Simulation summary

α-quartz silica (P3₂21), boron–nitrogen defect pair (B(Si)–N(O)), charge -1, spin 1/2, about C1 symmetry, nucleus: B with 3 O at 1.47 Å and 1 N at 1.53 Å, part of the defect, 1.53 Å from the atom with the most spin by HSE06 (remark: in a test radical the isotropic part was over 25% off the all-electron value) → isotropic ¹¹B hyperfine coupling a -22.2 MHz, axial ¹¹B hyperfine coupling b (A∥ = a + 2b) 2.93 MHz
gaseous BMe(NH2)⁻, singlet, anion of: amido(methyl)boron by ωB97X-D3(BJ) (remark: more diffuse functions might bind the anion more) → B-C distance 1.611 Å, B-N distance 1.424 Å, C-B-N angle 111 degrees
orthorhombic nickel monosilicide (Pnma), sulfur interstitial defect, most stable site, S takes a site of Ni and pushes that atom out, S next to 2 Ni and 4 Si, host Ni displaced off the lattice sites by r²SCAN → shortest S-Ni distance 2.21 Å, shortest S-Si distance 2.21 Å, distance of S from the nearest ideal Ni site (a vacated one) 0.63 Å
ZrSiO4 (I41/amd), interstitial H next to interstitial H, in its lowest form at each charge by DD-r2SCAN (remark: not checked against measurements) → lowest principal value of the elastic dipole (positive if it expands the crystal) (charge 0) 1.0 eV, middle principal value of the elastic dipole (positive if it expands the crystal) (charge 0) 3.4 eV, highest principal value of the elastic dipole (positive if it expands the crystal) (charge 0) 9.2 eV
neutral Co atom interacting with a second neutral Co atom in vacuum, different orbitals for different spins, lowest state found by scalar-relativistic r2SCAN → expectation value of S² (1.2 Å apart) 2.04, expectation value of S² (1.3 Å apart) 2.01, expectation value of S² (1.4 Å apart) 6.03, expectation value of S² (1.5 Å apart) 6.04, expectation value of S² (1.6 Å apart) 6.06, expectation value of S² (1.8 Å apart) 12.1
cubic silicon (Fd-3m), Pb substituting for Si at the 30° Shockley partial, Burgers vector 1/6⟨112⟩, line along ⟨110⟩, glide plane (111), core structure: glide set, with its core atoms paired along the line, one defect per 15.4 Å of line by HSE06 on r2SCAN geometries (remark: not checked against measurements) → most stable charge state (at the core, Fermi level at mid-gap) 0.00 e, most stable charge state (in the bulk, Fermi level at mid-gap) 0.00 e
clean Mo(110) surface, MoCl5 adsorbed on a full inhibitor layer of 1-octanethiol (bound by OctSH → C8H17S* + ½ H2; 5.9 per nm²), less one molecule per cell,, in-plane cell area 1.54 nm², pressure of the gas 10 Pa by transition-state theory on optB88-vdW//r2SCAN+rVV10 (remark: not checked against measurements; each molecule is taken to wait as the bound ion; it binds more strongly between the inhibitors; the adsorbed precursor is ionized, so this holds only at about one per cell; the reference layer relaxed to a lower form; with estimated vibrations) → log10 of the equilibrium fractional coverage by the intact molecule, ignoring reactions (400 °C) -3.1
glassy InGaZnO₄, In atom (with a share of the trapped electrons; neighbours O at 2.15, 2.20, 2.35 and 2.37 Å; nearest metal Zn at 2.88 Å; 1.84 Å from the defect) at an O vacancy (charge 0; the missing O was bonded to 2 In and 1 Zn; nearest metals Zn at 1.7 Å, In at 1.8 Å, In at 2.2 Å, Zn at 2.7 Å and Zn at 3.1 Å) by HSE06 on r2SCAN geometries (remark: such values missed their lab check, which had only other elements; a learned potential made the glass) → quadrupole coupling C_Q of ¹¹⁵In 302 MHz, field-gradient asymmetry η 0.68
amorphous SiO₂ (OH/Si = 1/6, modeled as Si₃₆O₇₅H₆), reaction Si-O + HF → Si-F + H-O of one molecule with one Si-O bond, for one representative 1.61 Å Si–O bond, attacked Si coordinated by 4 O, leaving O by 2 Si, Si–O–Si angle 156° by r2SCAN+rVV10 (remark: this method missed its lab check on reaction energies; the glass is a bond-switching model; the attacked bond doesn't fully break) → free energy of reaction (each gas at 1 bar, 25 °C) 0.49 eV, free energy of reaction (each gas at 1 bar, 400 °C) 1.09 eV, free energy of reaction (each gas at 1 bar, 900 °C) 1.86 eV
Hf₂Si₂O₅N₂ with an amorphous structure, reaction Hf-N + H2O → Hf-OH + H-N of one molecule with one Hf-N bond, at one 2.08 Å bond picked as typical, with the attacked Hf bonded to 5 O and 2 N, and the leaving N to 1 Si and 2 Hf at angles of 106° and 122° to the bond, with the molecule beside it, before it reacts by r2SCAN+rVV10 (remark: a learned potential made the glass; other bonds change too) → distance from the attacked Hf to the leaving N 2.12 Å, distance from the attacked Hf to the molecule's O 3.30 Å, distance from the molecule's O to the transferred H 0.99 Å, distance from the leaving N to the transferred H 2.08 Å
SiCl₂ surface species on an MoSi₂(112) slab (tetragonal, Si-terminated) by RPBE//rev-vdW-DF2 (remark: the same calculation in rev-vdW-DF2 missed its lab check) → adsorption energy (negative if bound) -1.42 eV, formation energy (against HCl(g), SiH4(g) and H2(g)) -1.50 eV
homogeneous gas reaction in which MoF₆ and AlCl₃ swap ligands to yield MoClF₅ and AlCl₂F by PBE0-D3(BJ)//ωB97X-D3(BJ) (remark: not checked against measurements) → transition-state enthalpy at 298 K (relative to the separated reactants, singlet path, step 2 of 2) -2.2 kJ/mol